DFT results

We ran r²SCAN on nickel monosilicide (NiSi) [#62] (MnP-type, b < a < c, equibiaxial tensile strain in the (010) plane, relaxed along the plane normal) and found that its in-plane normal stress (along [100], at the first peak of stress, positive in tension) is 3.18 GPa, its in-plane normal stress (perpendicular to [100] in the plane, at the first peak of stress, positive in tension) is 2.99 GPa, its shortest Ni-Ni distance (among the unstrained crystal's neighbours, at the first peak of stress) is 2.7 Å, its longest Ni-Ni distance (among the unstrained crystal's neighbours, at the first peak of stress) is 2.71 Å, its shortest Ni-Si distance (among the unstrained crystal's neighbours, at the first peak of stress) is 2.28 Å and its longest Ni-Si distance (among the unstrained crystal's neighbours, at the first peak of stress) is 2.39 Å.